DFT results

At the HSE06 + spin-orbit coupling level, holes in CGaY3 (No. 221) shows a thermopower S with 1e+18 carriers/cm³ at room temperature of -33 μV K⁻¹, a thermopower S with 1e+19 carriers/cm³ at room temperature of -30 μV K⁻¹, a thermopower S with 1e+20 carriers/cm³ at room temperature of 8 μV K⁻¹ and a thermopower S with 1e+21 carriers/cm³ at room temperature of 41 μV K⁻¹.
At the r²SCAN + spin-orbit coupling level, holes in AgF5Mg2 (No. 63) shows a thermopower S with 1e+18 carriers/cm³ at 600 K of 804 μV K⁻¹, a thermopower S with 1e+19 carriers/cm³ at 600 K of 606 μV K⁻¹, a thermopower S with 1e+20 carriers/cm³ at 600 K of 407 μV K⁻¹ and a thermopower S with 1e+21 carriers/cm³ at 600 K of 208 μV K⁻¹.